DFT results

TASK predicts that interstitial H near the interface of SiO2 on Si(001) under 1.5% biaxial compression (interface 1, 8.3 Å deep in Si, 2 bonded Si neighbours when charged +1, 1 when charged -1) (remark: one site in one model; the same calculation in HSE06 missed its lab check) has a defect level (+1/-1) above E_V of silicon of 0.50 eV.
DFT-r2SCAN gives a silicon monovacancy near the interface of Si4O5N2 with the (001) face of silicon (depth 1.8 Å in Si (interface 2), site coordinated by 4 Si) (remark: one site in one model; includes a wider rearrangement of the stack; not converged with the cell's size; the same calculation in HSE06 missed its lab check) a defect level (0/-1) above E_V of silicon of 0.44 eV.
DFT-HSE06 predicts that interstitial H near the interface of HfO2 on Si(001) (3.7 Å into the Si from interface 1, the upper (001) face of Si against HfO2, bonded to 2 Si at charge +1, bonded to 1 Si at charge -1) (remark: one site in one model; a metastable level; this method missed its lab check) has a defect level (+1/0) above E_V of silicon of 0.82 eV, an E_c − E(+1/0), Si of 0.30 eV, a thermodynamic transition level ε(+1/0) relative to the valence band maximum of amorphous HfO2 of 3.04 eV and an E_C − E_t (+1/0, a-HfO2) of 2.52 eV.
HISS gives an O vacancy near the interface of HfSiO4 on Si(001) (0.4 Å into the amorphous HfSiO4 from interface 1, the upper (001) face of Si against HfSiO4, at a site bonded to 1 Hf + 1 Si) (remark: one site in one model; a metastable level in HSE06; the same calculation in HSE06 missed its lab check) a defect level (+1/0) above E_V of silicon of 0.15 eV.
DFT-HSE06 gives V_O near an interface of Hf0.5Zr0.5O2/SiO2/Si(001) (0.8 Å into the amorphous SiO2 from interface 3, the second interface of SiO2 with Hf0.5Zr0.5O2, at a site bonded to 1 Hf + 1 Si + 1 Zr) (remark: one site in one model; one charge is only metastable; the defect moves or rebonds away from this site; not converged with the cell's size; this method missed its lab check) a defect level (+1/0) above E_V of silicon of -0.71 eV, an E_c − E(+1/0), Si of 1.84 eV, a thermodynamic transition level ε(+1/0) relative to the valence band maximum of amorphous Hf0.5Zr0.5O2 of 2.58 eV, an E_C − E_t (+1/0, a-Hf0.5Zr0.5O2) of 2.73 eV, a thermodynamic transition level ε(+1/0) relative to the valence band maximum of amorphous SiO2 of 3.14 eV and an E_C − E_t (+1/0, a-SiO2) of 4.33 eV.
TASK predicts that interstitial hydrogen near the interface between Si2N2O and Si(001) (on the a-Si2N2O side, 4.3 Å from interface 2, bonds: 1 N at charge +1, 2 Si at charge -1) (remark: one site in one model; its depth differs with its charge; the same calculation in HSE06 missed its lab check) has a defect level (+1/-1) above E_V of silicon of 0.83 eV.
DFT-r2SCAN gives an N vacancy complexed with added oxygen near the interface of a Si3N4 film with its Si(001) substrate (located in Si, interface 1 at a distance of 0.1 Å) (remark: one site in one model; one charge is only metastable; the same calculation in HSE06 missed its lab check) a defect level (0/-1) above E_V of silicon of 0.94 eV.
DFT-HSE06 gives a Si vacancy near the interface of pseudomorphic Si0.5Ge0.5 on Si(001) (depth 2.0 Å in Si (interface 1), site coordinated by 4 Si) (remark: one site in one model; one charge is only metastable; a nearby site is lower; a lower state of another sort isn't counted; this method missed its lab check) a defect level (+1/0) above E_V of silicon of 0.22 eV and an E_c − E(+1/0), Si of 0.91 eV.